Simulation summary

compound & space group & case & theory & result \\
\hline
LaGeBi & No. 63 & - & G0W0 from r²SCAN & excited-electron lifetime at 2 eV from one-shot GW 27.7 fs; hot-electron inelastic mean free path at 2 eV calculated with G0W0 3.0 nm; hot-electron inelastic mean free path at 5 eV calculated with G0W0 0.6 nm; τ$_{h}$ at 2 eV (G₀W₀) 8.5 fs; hole IMFP at 2 eV (G0W0) 3.4 nm \\
WSi & No. 198 & - & G0W0 from r²SCAN & excited-electron lifetime at 2 eV from one-shot GW 4.4 fs; hot-electron inelastic mean free path at 2 eV calculated with G0W0 1.1 nm; hot-electron inelastic mean free path at 5 eV calculated with G0W0 0.7 nm; τ$_{h}$ at 2 eV (G₀W₀) 7.2 fs; hole IMFP at 2 eV (G0W0) 2.2 nm \\
Sc3Te2S2 & C2/m & - & G0W0 from r²SCAN & excited-electron lifetime at 2 eV from one-shot GW 2.2 fs; hot-electron inelastic mean free path at 2 eV calculated with G0W0 0.3 nm; hot-electron inelastic mean free path at 5 eV calculated with G0W0 0.76 nm; τ$_{h}$ at 2 eV (G₀W₀) 9.4 fs; hole IMFP at 2 eV (G0W0) 3.2 nm \\
SrPdPb & Pnma & start: r²SCAN & G0W0 from r²SCAN & excited-electron lifetime at 2 eV from one-shot GW 8.4 fs; hot-electron inelastic mean free path at 2 eV calculated with G0W0 2.7 nm; τ$_{h}$ at 2 eV (G₀W₀) 6.7 fs; hole IMFP at 2 eV (G0W0) 1.5 nm; hot-electron inelastic mean free path at 5 eV calculated with G0W0 0.6 nm \\
ZrGeSi & No. 187 & - & G0W0 from r²SCAN & excited-electron lifetime at 2 eV from one-shot GW 5.3 fs; hot-electron inelastic mean free path at 2 eV calculated with G0W0 3.4 nm; hot-electron inelastic mean free path at 5 eV calculated with G0W0 1.1 nm; τ$_{h}$ at 2 eV (G₀W₀) 7.8 fs; hole IMFP at 2 eV (G0W0) 4.3 nm \\
ScPtAl & Pnma & - & G0W0 from r²SCAN & excited-electron lifetime at 2 eV from one-shot GW 5.2 fs; hot-electron inelastic mean free path at 2 eV calculated with G0W0 0.9 nm; hot-electron inelastic mean free path at 5 eV calculated with G0W0 0.3 nm; τ$_{h}$ at 2 eV (G₀W₀) 4.4 fs; hole IMFP at 2 eV (G0W0) 2.3 nm \\
Nb$_{2}$C & No. 62 & - & G0W0 from r²SCAN & excited-electron lifetime at 2 eV from one-shot GW 10.0 fs; hot-electron inelastic mean free path at 2 eV calculated with G0W0 4.8 nm; hot-electron inelastic mean free path at 5 eV calculated with G0W0 0.6 nm; τ$_{h}$ at 2 eV (G₀W₀) 4.9 fs; hole IMFP at 2 eV (G0W0) 1.3 nm \\
Y2B3 & Cmcm & start: r²SCAN & G0W0 from r²SCAN & excited-electron lifetime at 2 eV from one-shot GW 4.7 fs; hot-electron inelastic mean free path at 2 eV calculated with G0W0 2.9 nm; τ$_{h}$ at 2 eV (G₀W₀) 4.4 fs; hole IMFP at 2 eV (G0W0) 1.2 nm; hot-electron inelastic mean free path at 5 eV calculated with G0W0 0.9 nm \\
TlIn$_{4}$ & No. 87 & start: r²SCAN & G0W0 from r²SCAN & excited-electron lifetime at 2 eV from one-shot GW 10.8 fs; hot-electron inelastic mean free path at 2 eV calculated with G0W0 16.9 nm; τ$_{h}$ at 2 eV (G₀W₀) 9.3 fs; hole IMFP at 2 eV (G0W0) 11.1 nm; hot-electron inelastic mean free path at 5 eV calculated with G0W0 3.3 nm \\
ordered Ba$_{0.5}$Sr$_{0.5}$ & No. 65 & - & G0W0 from r²SCAN & excited-electron lifetime at 2 eV from one-shot GW 2.04 fs; hot-electron inelastic mean free path at 2 eV calculated with G0W0 0.9 nm; hot-electron inelastic mean free path at 5 eV calculated with G0W0 0.3 nm; τ$_{h}$ at 2 eV (G₀W₀) 1.2 fs; hole IMFP at 2 eV (G0W0) 0.7 nm \\
Hf3Ge2 & P4/mbm & - & G0W0 from r²SCAN & excited-electron lifetime at 2 eV from one-shot GW 8.0 fs; hot-electron inelastic mean free path at 2 eV calculated with G0W0 3.5 nm; hot-electron inelastic mean free path at 5 eV calculated with G0W0 0.6 nm; τ$_{h}$ at 2 eV (G₀W₀) 5.1 fs; hole IMFP at 2 eV (G0W0) 1.5 nm \\
Sr4RhPd & C2/c & - & G0W0 from r²SCAN & excited-electron lifetime at 2 eV from one-shot GW 4.0 fs; hot-electron inelastic mean free path at 2 eV calculated with G0W0 0.9 nm; hot-electron inelastic mean free path at 5 eV calculated with G0W0 0.3 nm; τ$_{h}$ at 2 eV (G₀W₀) 6.4 fs; hole IMFP at 2 eV (G0W0) 0.6 nm \\
ScTaN2 & P63/mmc & - & G0W0 from r²SCAN & excited-electron lifetime at 2 eV from one-shot GW 14.6 fs; hot-electron inelastic mean free path at 2 eV calculated with G0W0 6.0 nm; hot-electron inelastic mean free path at 5 eV calculated with G0W0 1.1 nm; τ$_{h}$ at 2 eV (G₀W₀) 18.3 fs; hole IMFP at 2 eV (G0W0) 8.6 nm \\
gamma-TiAl & P4/mmm & start: r²SCAN & G0W0 from r²SCAN & excited-electron lifetime at 2 eV from one-shot GW 4.1 fs; hot-electron inelastic mean free path at 2 eV calculated with G0W0 1.6 nm; τ$_{h}$ at 2 eV (G₀W₀) 4.1 fs; hole IMFP at 2 eV (G0W0) 2.0 nm; hot-electron inelastic mean free path at 5 eV calculated with G0W0 0.7 nm \\
Sc$_{2}$Mo & No. 129 & - & G0W0 from r²SCAN & excited-electron lifetime at 2 eV from one-shot GW 3.6 fs; hot-electron inelastic mean free path at 2 eV calculated with G0W0 0.79 nm; hot-electron inelastic mean free path at 5 eV calculated with G0W0 0.3 nm; τ$_{h}$ at 2 eV (G₀W₀) 3.1 fs; hole IMFP at 2 eV (G0W0) 0.8 nm \\
Pd$_{4}$Pt$_{4}$Sn & No. 139 & - & G0W0 from r²SCAN & excited-electron lifetime at 2 eV from one-shot GW 6.9 fs; hot-electron inelastic mean free path at 2 eV calculated with G0W0 5.9 nm; hot-electron inelastic mean free path at 5 eV calculated with G0W0 1.96 nm; τ$_{h}$ at 2 eV (G₀W₀) 2.6 fs; hole IMFP at 2 eV (G0W0) 0.6 nm \\
CuAl2-type Ta$_{2}$Ni & No. 140 & - & G0W0 from r²SCAN & excited-electron lifetime at 2 eV from one-shot GW 5.3 fs; hot-electron inelastic mean free path at 2 eV calculated with G0W0 1.8 nm; hot-electron inelastic mean free path at 5 eV calculated with G0W0 0.5 nm; τ$_{h}$ at 2 eV (G₀W₀) 5.4 fs; hole IMFP at 2 eV (G0W0) 1.2 nm \\
Ta3SiN2 & P63/mmc & start: r²SCAN & G0W0 from r²SCAN & excited-electron lifetime at 2 eV from one-shot GW 5.1 fs; hot-electron inelastic mean free path at 2 eV calculated with G0W0 2.4 nm; τ$_{h}$ at 2 eV (G₀W₀) 6.4 fs; hole IMFP at 2 eV (G0W0) 2.3 nm; hot-electron inelastic mean free path at 5 eV calculated with G0W0 0.7 nm \\
Mg4CuIn & C2/c & - & G0W0 from r²SCAN & excited-electron lifetime at 2 eV from one-shot GW 9.5 fs; hot-electron inelastic mean free path at 2 eV calculated with G0W0 8.1 nm; hot-electron inelastic mean free path at 5 eV calculated with G0W0 1.67 nm; τ$_{h}$ at 2 eV (G₀W₀) 6.8 fs; hole IMFP at 2 eV (G0W0) 5.2 nm \\
CrB-type VB & Cmcm & - & G0W0 from r²SCAN & excited-electron lifetime at 2 eV from one-shot GW 8.3 fs; hot-electron inelastic mean free path at 2 eV calculated with G0W0 2.1 nm; hot-electron inelastic mean free path at 5 eV calculated with G0W0 0.5 nm; τ$_{h}$ at 2 eV (G₀W₀) 10.2 fs; hole IMFP at 2 eV (G0W0) 2.51 nm \\
Hf2PtN & Cmcm & - & G0W0 from r²SCAN & excited-electron lifetime at 2 eV from one-shot GW 7.2 fs; hot-electron inelastic mean free path at 2 eV calculated with G0W0 2.5 nm; hot-electron inelastic mean free path at 5 eV calculated with G0W0 0.8 nm; τ$_{h}$ at 2 eV (G₀W₀) 6.5 fs; hole IMFP at 2 eV (G0W0) 2.27 nm \\
Sc$_{2}$NiGe & No. 11 & - & G0W0 from r²SCAN & excited-electron lifetime at 2 eV from one-shot GW 5.27 fs; hot-electron inelastic mean free path at 2 eV calculated with G0W0 1.3 nm; hot-electron inelastic mean free path at 5 eV calculated with G0W0 0.3 nm; τ$_{h}$ at 2 eV (G₀W₀) 6.2 fs; hole IMFP at 2 eV (G0W0) 0.6 nm \\
Ta$_{4}$Ru & No. 87 & - & G0W0 from r²SCAN & excited-electron lifetime at 2 eV from one-shot GW 9.0 fs; hot-electron inelastic mean free path at 2 eV calculated with G0W0 3.24 nm; hot-electron inelastic mean free path at 5 eV calculated with G0W0 0.6 nm; τ$_{h}$ at 2 eV (G₀W₀) 6.1 fs; hole IMFP at 2 eV (G0W0) 1.8 nm \\
C40 NbSi$_{2}$ & No. 180 & - & G0W0 from r²SCAN & excited-electron lifetime at 2 eV from one-shot GW 14.5 fs; hot-electron inelastic mean free path at 2 eV calculated with G0W0 4.1 nm; hot-electron inelastic mean free path at 5 eV calculated with G0W0 1.1 nm; τ$_{h}$ at 2 eV (G₀W₀) 12.1 fs; hole IMFP at 2 eV (G0W0) 2.81 nm \\